DFT-PBE predicts that a 2D form of MoReS$_{4}$ (-1.6% biaxial strain in its plane) has a mean density of states in a window of roughly ±0.2 eV centred on E$_{F}$ of 0.504 states/eV per atom, a strain energy per atom of 5.076 meV per atom and an average in-plane stress (tensile positive) of -1.803 N/m. PET-MAD-S 1.6 (machine-learned potential) predicts that HfZrO$_{4}$ in Pmmn (-1% biaxial strain in the (001) plane) has an average volume per atom of 11.0 Å3/atom.